{"compound": "Fe5Sb(PO4)6", "space_group": "P1", "method": "r2SCAN+U", "net spin moment with SOC [μB per formula unit]": 3.00}
{"compound": "Sc4MgAg2Zn", "space_group": "R-3m", "method": "r²SCAN", "shortest Sc–Zn bond length [Å]": 2.81, "shortest Sc–Ag bond length [Å]": 2.88, "shortest Sc–Mg bond length [Å]": 3.03}